{"compound": "Cs2InTiBr6", "space_group": "C2/m", "method": "r2SCAN+U+rVV10", "total magnetic moment per atom [μ_B/atom]": 0.00}
{"compound": "EuCuTeF", "space_group": "P4/nmm", "method": "r2SCAN", "total magnetic moment per atom [μ_B/atom]": 1.75}
{"compound": "Rb₃Np₃SnSe₈", "space_group": "P2/m", "method": "r2SCAN+rVV10", "total magnetic moment per atom [μ_B/atom]": 0.73}
{"compound": "Ti₅Sn₂", "space_group": "C2/m", "method": "r2SCAN", "total magnetic moment per atom [μ_B/atom]": 0.00}